DFT results

* B2 PtAl: mBEEF density of states within about 0.2 eV of the Fermi level 0.318 states/eV per atom, mean Fermi velocity 9.777 10⁵ m/s
* zinc indium antimonide Zn2InSb2 (P-3m1): sX-LDA density of states within about 0.2 eV of the Fermi level 0.326 states/eV per atom